Simulation summary

CaSbS2I in C2/m, monoclinic was studied in HSE06, where its calculated bandgap energy equals 1.90 eV.

Within HSE06, TiCr3Ag3S8 in Cm, monoclinic is found to have a calculated bandgap energy of 1.54 eV.

Within r2SCAN, Ti2N in R-3m, rhombohedral is found to have a calculated bandgap energy of 0.00 eV.

Within HSE06, SnK2Si6O15 in P-1, triclinic is found to have a calculated bandgap energy of 6.31 eV.

NaBH4 in Pnma was studied in HSE06, where its calculated bandgap energy equals 7.85 eV.

NpSnF6 in Fm-3m was studied in r²SCAN+U, where its calculated bandgap energy equals 2.85 eV.

Within HSE06, GdLa7O12 in I212121, orthorhombic is found to have a calculated bandgap energy of 5.00 eV.

Within HSE06, Fe2F5·2H2O in C2/c, monoclinic is found to have a calculated bandgap energy of 1.43 eV.